formula & case & functional & remark & nuclear quadrupole coupling constant C_Q of ¹⁷O [MHz] \\
\hline
low-density non-crystalline InGaZnO$_4$ (mass density 4.75 g/cm³) & O atom (bonded to 2 Ga and 1 Zn; 3.38 Å from the defect) at an O vacancy (charge 0; the missing O was bonded to 3 In; nearest metals In at 1.8 Å, In at 1.9 Å, In at 2.3 Å, Ga at 3.2 Å and Zn at 3.6 Å) & LAK on r2SCAN geometries & such values missed their lab check; a learned potential made the glass & 5.28 \\